Computed values

compound  case  functional  remark  result
amorphous Al2O3 surface with an OH density of 7.2 nm⁻²  reaction O-H* + InMe3 → O-InMe2* + CH4 (InMe3 = trimethylindium) at a full inhibitor layer of aniline (bound by aniline + OH* → C6H6N* + H2O; 4.5 per nm²), less one molecule per cell,, 1.11 nm² slab cell, gas phase at 10 Pa  transition-state theory on r2SCAN+rVV10  not checked against measurements; one patch of a glass that a learned potential made; the slab has a lower form; with estimated vibrations  log10 of the net turnover frequency in s⁻¹ at 150 °C, neglecting competing reactions -5.2; log10 of the net turnover frequency in s⁻¹ at 250 °C, neglecting competing reactions -4.9; log10 of the net turnover frequency in s⁻¹ at 350 °C, neglecting competing reactions -4.6
amorphous HfO2 surface with an OH density of 6.7 nm⁻²  reaction O-[C4H12NSi]* + Hf(OiPr)4 → O-Hf(OiPr)3* + [C4H12NSi]OiPr (Hf(OiPr)4 = tetraisopropoxohafnium) at a full inhibitor layer of bis(dimethylamino)dimethylsilane (bound by SiMe2(NMe2)2 + H* → SiC4H12N* + C2H7N; 1.7 per nm²), less one molecule per cell,, 1.19 nm² slab cell, gas phase at 10 Pa  transition-state theory on r2SCAN+rVV10  not checked against measurements; crowded by its periodic images; one patch of a glass that a learned potential made; with estimated vibrations  log10 of the net turnover frequency in s⁻¹ at 150 °C, neglecting competing reactions -5.4; log10 of the net turnover frequency in s⁻¹ at 250 °C, neglecting competing reactions -4.2; log10 of the net turnover frequency in s⁻¹ at 350 °C, neglecting competing reactions -4.6
bare TiN(100)  reaction [C3H3N2]* + Ru(tmm)(CO)3 → [C3H3N2]Ru(tmm)(CO)2* + CO (Ru(tmm)(CO)3 = tricarbonyl(trimethylenemethane)ruthenium) at a full inhibitor layer of imidazole (bound by imidazole → C3H3N2* + ½ H2; 3.9 per nm²), less one molecule per cell,, 1.78 nm² cell, gas at 10 Pa  transition-state theory on optB88-vdW//r2SCAN+rVV10  not checked against measurements; an unconfirmed saddle; with estimated vibrations  log10 of the net turnover frequency in s⁻¹ at 150 °C, neglecting competing reactions -2.6; log10 of the net turnover frequency in s⁻¹ at 250 °C, neglecting competing reactions -1.2; log10 of the net turnover frequency in s⁻¹ at 350 °C, neglecting competing reactions -1.3
bare W(110)  reaction C4H9S* + H2O → BuSH + OH* at a full inhibitor layer of butanethiol (bound by BuSH → C4H9S* + ½ H2; 6.1 per nm²), 1.48 nm² cell, gas at 10 Pa  transition-state theory on rev-vdW-DF2//r2SCAN+rVV10  r2SCAN+rVV10 missed its lab check on layers' densities and losses; includes a rearrangement of the surface; the loss may only thin the layer  log10 of the net turnover frequency in s⁻¹ at 150 °C, neglecting competing reactions -8.8; log10 of the net turnover frequency in s⁻¹ at 250 °C, neglecting competing reactions -5.9; log10 of the net turnover frequency in s⁻¹ at 350 °C, neglecting competing reactions -3.9; log10 of the net turnover frequency in s⁻¹ at 450 °C, neglecting competing reactions -2.8
Ru (0001), bare  reaction Hf(NMe2)4 → C8H23HfN4* + H* (by C-H scission; Hf(NMe2)4 = tetrakis(dimethylamido)hafnium) at a full inhibitor layer of benzenethiol (bound by PhSH → C6H5S* + ½ H2; 1.9 per nm²), 1.57 nm² slab cell, gas phase at 10 Pa  transition-state theory on rev-vdW-DF2//r2SCAN+rVV10  not checked against measurements; assumes that the H is carried off; the inhibitors move aside, over an unknown barrier; with estimated vibrations  log10 of the net turnover frequency in s⁻¹ at 150 °C, neglecting competing reactions -5.6; log10 of the net turnover frequency in s⁻¹ at 250 °C, neglecting competing reactions -5.8; log10 of the net turnover frequency in s⁻¹ at 350 °C, neglecting competing reactions -5.9
Cu (111), bare  reaction AlMe2(OiPr) → AlMe(OiPr)* + Me* (AlMe2(OiPr) = isopropoxodimethylaluminium) at a full inhibitor layer of acetylacetone (enol) (bound by Hacac → C5H7O2* + ½ H2; 2.7 per nm²), 1.48 nm² slab cell, gas phase at 10 Pa  transition-state theory on optB88-vdW//r2SCAN+rVV10  not checked against measurements; from a constrained structure, not a true saddle; the inhibitors move aside, over an unknown barrier; the product can fall back, so it assumes a further step that takes 1 s; the top may be a constrained point on the way into the layer; with estimated vibrations  log10 of the net turnover frequency in s⁻¹ at 150 °C, neglecting competing reactions -3.1; log10 of the net turnover frequency in s⁻¹ at 250 °C, neglecting competing reactions -2.6
Rh (111), bare  reaction Ru(EtCp)2 → Ru(EtCp)* + EtCp* (Ru(EtCp)2 = bis(ethylcyclopentadienyl)ruthenium) at a full inhibitor layer of (dimethylamino)trimethylsilane (bound by SiMe3(NMe2) → SiC5H14N* + ½ H2; 2.0 per nm²), less one molecule per cell,, 0.99 nm² slab cell, gas phase at 10 Pa  transition-state theory on r2SCAN+rVV10  not checked against measurements; crowded by its periodic images; from a constrained structure, not a true saddle; r2SCAN+rVV10's magnetism here may be an artefact; with estimated vibrations  log10 of the net turnover frequency in s⁻¹ at 150 °C, neglecting competing reactions -2.2; log10 of the net turnover frequency in s⁻¹ at 250 °C, neglecting competing reactions -2.0; log10 of the net turnover frequency in s⁻¹ at 350 °C, neglecting competing reactions -1.9
amorphous SiO2 surface with an OH density of 4.1 nm⁻²  reaction O-[C10H23Si]* + Ru(EtCp)2 → O-Ru(EtCp)* + [C10H23Si]EtCp (Ru(EtCp)2 = bis(ethylcyclopentadienyl)ruthenium) at a full inhibitor layer of (dimethylamino)dimethyl(octyl)silane (bound by SiMe2(nOct)(NMe2) + H* → SiC10H23* + C2H7N; 2.8 per nm²), 1.45 nm² slab cell, gas phase at 10 Pa  transition-state theory on optB88-vdW//r2SCAN+rVV10  not checked against measurements; a structure isn't fully relaxed; from a constrained structure, not a true saddle; one patch of a glass that a learned potential made; the final products' energy is unknown; the slab has a lower form; with estimated vibrations  log10 of the net turnover frequency in s⁻¹ at 150 °C, neglecting competing reactions -55.9; log10 of the net turnover frequency in s⁻¹ at 250 °C, neglecting competing reactions -44.5; log10 of the net turnover frequency in s⁻¹ at 350 °C, neglecting competing reactions -37.8
amorphous Si3N4 with 4.3×10¹⁴ cm⁻² NH2 and 4.3×10¹⁴ cm⁻² NH  reaction [C8H17O3P]H* + Ru(EtCp)2 → [C8H17O3P]Ru(EtCp)* + EtCpH (Ru(EtCp)2 = bis(ethylcyclopentadienyl)ruthenium) at a full inhibitor layer of octylphosphonic acid (bound by OctPO3H2 + NH2* → PC8H18O3* + NH3; 4.3 per nm²), less one molecule per cell,, 1.16 nm² slab cell, gas phase at 10 Pa  transition-state theory on rev-vdW-DF2//r2SCAN+rVV10  not checked against measurements; from a constrained structure, not a true saddle; its edge-sharing tetrahedra may be unusually reactive; one patch of a glass that a learned potential made; the product can fall back, so it assumes a further step that takes 1 s; the reference layer relaxed to a lower form; the separated products may be too high; the slab has a lower form; with estimated vibrations  log10 of the net turnover frequency in s⁻¹ at 150 °C, neglecting competing reactions -28.1; log10 of the net turnover frequency in s⁻¹ at 250 °C, neglecting competing reactions -22.9; log10 of the net turnover frequency in s⁻¹ at 350 °C, neglecting competing reactions -18.6
Mo (110), bare  reaction [C6H17N2Si]* + Mo(MeCp)(CO)2(NO) → [C6H17N2Si]Mo(MeCp)(CO)(NO)* + CO (Mo(MeCp)(CO)2(NO) = dicarbonyl(methylcyclopentadienyl)(nitrosyl)molybdenum) at a full inhibitor layer of bis(dimethylamino)dimethylsilane (bound by SiMe2(NMe2)2 → SiC6H17N2* + ½ H2; 2.0 per nm²), 1.54 nm² slab cell, gas phase at 10 Pa  transition-state theory on optB88-vdW//r2SCAN+rVV10  not checked against measurements; an unconfirmed saddle; the separated products may be too high; with estimated vibrations  log10 of the net turnover frequency in s⁻¹ at 150 °C, neglecting competing reactions -20.7; log10 of the net turnover frequency in s⁻¹ at 250 °C, neglecting competing reactions -17.6; log10 of the net turnover frequency in s⁻¹ at 350 °C, neglecting competing reactions -15.4
Pt (111), bare  reaction Ru(tmm)(CO)3 → Ru(tmm)(CO)2* + CO* (Ru(tmm)(CO)3 = tricarbonyl(trimethylenemethane)ruthenium) at a full inhibitor layer of pyridine (bound by pyridine → C5H4N* + ½ H2; 4.2 per nm²), less one molecule per cell,, 1.67 nm² slab cell, gas phase at 10 Pa  transition-state theory on optB88-vdW//r2SCAN+rVV10  not checked against measurements; from a constrained structure, not a true saddle; the inhibitors move aside, over an unknown barrier; the product can fall back, so it assumes a further step that takes 1 s; the top may be a constrained point on the way into the layer; with estimated vibrations  log10 of the net turnover frequency in s⁻¹ at 150 °C, neglecting competing reactions -4.2; log10 of the net turnover frequency in s⁻¹ at 250 °C, neglecting competing reactions -6.0; log10 of the net turnover frequency in s⁻¹ at 350 °C, neglecting competing reactions -7.2
clean (110)-oriented NiAl surface  reaction Ru(EtCp)2 → C14H17Ru* + H* (by C-H scission; Ru(EtCp)2 = bis(ethylcyclopentadienyl)ruthenium) at a full inhibitor layer of butanethiol (bound by BuSH → C4H9S* + ½ H2; 6.5 per nm²), 0.92 nm² slab cell, gas phase at 10 Pa  transition-state theory on r2SCAN+rVV10  not checked against measurements; a surface atom is drawn up, over an unknown barrier; an inhibitor lifts off the surface, over an unknown barrier; crowded by its periodic images; from a constrained structure, not a true saddle; includes a rearrangement of the surface; its electronic state is in doubt; the final products' energy is unknown; with estimated vibrations  log10 of the net turnover frequency in s⁻¹ at 150 °C, neglecting competing reactions -33.7; log10 of the net turnover frequency in s⁻¹ at 250 °C, neglecting competing reactions -27.3; log10 of the net turnover frequency in s⁻¹ at 350 °C, neglecting competing reactions -23.0